{"compound": "Yb2MnSe4", "space_group": "Fd-3m", "method": "hybrid DFT (HSE06)", "density of states within about 0.4 eV of the Fermi level [states/eV per atom]": 0.043, "spin polarisation near the Fermi level [%]": 100, "largest spin moment on one atom [μB]": 4.271}
{"compound": "NbNiAl2", "space_group": "P4/mmm", "system": "Cd substituting for Al, 1 in 16", "method": "WC", "density of states within about 0.4 eV of the Fermi level [states/eV per atom]": 0.418}
{"compound": "tetragonal HfTi2NbN4", "space_group": "P4mm", "system": "As substitutional on N (AsN) (next to 1 Hf, 4 Nb and 1 Ti), substitution level 1/16", "method": "DFT (PBEsol)", "density of states within about 0.4 eV of the Fermi level [states/eV per atom]": 0.384}
{"compound": "L12 TaRh3", "space_group": "Pm-3m", "method": "r²SCAN+SOC", "density of states within about 0.4 eV of the Fermi level [states/eV per atom]": 0.577}
{"compound": "Ti3Mo3Ge2Si", "space_group": "P31m", "system": "neutral Mo vacancy, 27-atom cell", "method": "DFT (PBEsol)", "density of states within about 0.4 eV of the Fermi level [states/eV per atom]": 0.736}
{"compound": "rhombohedral Sc3Fe2Co7", "space_group": "R-3m", "system": "Cu substitutional on Fe (CuFe), substitution level 1/6", "method": "DFT (r2SCAN)", "density of states within about 0.4 eV of the Fermi level [states/eV per atom]": 0.827, "spin polarisation near the Fermi level [%]": -55.87, "net spin moment of the cell [μB]": 38.22, "largest spin moment on one atom [μB]": 2.682}
{"compound": "rhombohedral Pd3Se8", "space_group": "R-3", "system": "Ni substitutional on Pd (NiPd), substitution level 1/9", "method": "vdW-DF2", "density of states within about 0.4 eV of the Fermi level [states/eV per atom]": 0.574}
{"compound": "monoclinic europium orthotantalate (EuTaO4)", "space_group": "C2/c", "system": "neutral Ta vacancy (VTa), supercell size: 24 atoms", "method": "DFT (PBEsol)", "density of states within about 0.4 eV of the Fermi level [states/eV per atom]": 0.862, "spin polarisation near the Fermi level [%]": 96.67, "net spin moment of the cell [μB]": 19, "largest spin moment on one atom [μB]": 5.859}
{"compound": "B2 ruthenium monosilicide", "system": "Cu substitutional on Ru (CuRu), substitution level 1/16", "method": "hybrid DFT (HSE06)", "density of states within about 0.4 eV of the Fermi level [states/eV per atom]": 0.163}
{"compound": "tetragonal Nb5Se4", "space_group": "I4/m", "method": "DFT (LDA)", "density of states within about 0.4 eV of the Fermi level [states/eV per atom]": 0.568}
{"compound": "tetragonal Ti3Pt2Ga", "space_group": "P4/mmm", "system": "Hg substitutional on Ga (HgGa), substitution level 1/4", "method": "DFT (PBEsol)", "density of states within about 0.4 eV of the Fermi level [states/eV per atom]": 0.956}
{"compound": "hexagonal Y2Ir3Ga", "space_group": "P6_3/mmc", "system": "Zn substitutional on Ga (ZnGa), substitution level 1/6", "method": "DFT (r2SCAN)", "density of states within about 0.4 eV of the Fermi level [states/eV per atom]": 0.622}